Simulation summary

Within PBE+D3, CsCuSe2 in Cmcm is found to have a calculated minimum direct band gap of 0.874 eV.
CdI2-type platinum(IV) selenide (+1.5% shear strain between [1-100] and [0001]) was studied in rVV10, where its density of states N(E) averaged over approximately EF ± 0.2 eV equals 0.236 states/eV per atom, its strain-induced change in total energy equals 0.438 meV per atom and its shear stress component equals 0.418 GPa.
Within r2SCAN meta-GGA, Bi2Ba2O5 in No. 14 (+2.4% biaxial strain in the (001) plane, other dimensions held) is found to have a hole effective mass (harmonic mean over directions) of 1.569 m_0, a strain-induced change in total energy of 8.825 meV per atom and a half-trace of the in-plane stress tensor (compression negative) of 3.284 GPa.
Within HSE06@PBE, HfSSe in No. 156 is found to have a calculated minimum direct band gap of 2.540 eV.